Simulation summary

When Cu2K2SSe (space group Amm2) is calculated with r²SCAN+D3(BJ)-ATM (remark: without LO-TO splitting), the highest zone-center phonon frequency is 413 cm⁻¹.

We ran MACE-MPA-0 (machine-learned potential) on WMo2Nb3B6 (space group C2) (remark: without LO-TO splitting) and found that its highest zone-center phonon frequency is 644 cm⁻¹.

When Au3Hf2 (space group P4/nmm) is calculated with GGA-PBEsol (remark: without LO-TO splitting), the highest zone-center phonon frequency is 167 cm⁻¹.

When InSc3N4 (space group Pmmm) ((010) in-plane biaxial strain of +1.2%) is calculated with r²SCAN (remark: without LO-TO splitting), the highest zone-center phonon frequency is 584 cm⁻¹.